Computed values

With DFT (r2SCAN), we obtain for Mn substitutionals on Ti sites at the (131) TB in C54 TiSi2 (areal solute density 1.37 atoms/nm², lattice parameters ordered a < b < c) (remark: the functionals differ on the solute's moment) a local magnetic moment on the Mn solute of 2.15 μ_B.
Calculations on Mn substituting for Sc at the Σ3 (112)[1-10] symmetric tilt grain boundary of L1₂ Al3Sc (1.22 solutes per nm² of boundary) with DFT (LDA) yield a local magnetic moment on the Mn solute of 1.89 μ_B.